{"formula": "BaAgGaSn₂", "sg": "I4̄m2, #119", "xc": "r2SCAN", "V_zz(Ga) [×10²¹ V/m²]": -5.60, "quadrupole asymmetry parameter for gallium": 0.00, "size of the Ga NMR quadrupolar coupling C_Q [MHz]": 23.1, "highest-frequency Ga NQR line [MHz]": 11.6, "V_zz(Sn) [×10²¹ V/m²]": -12.9, "quadrupole asymmetry parameter for tin": 0.05}
{"formula": "Pd₄Pt₃In", "sg": "C2/m, #12", "xc": "r2SCAN", "real part of the dielectric function at 633 nm": -13, "imaginary part of the dielectric constant at a wavelength of 633 nm": 21}
{"formula": "Zr₆ZnC₄", "sg": "Cmcm, #63", "xc": "r2SCAN", "interband ε_2 at 3 eV": 12, "interband ε_2 at 5 eV": 8.9}
{"formula": "CaPd2Sn3", "sg": "C2/m", "xc": "r2SCAN", "cell volume per atom [Å^3/atom]": 22.7}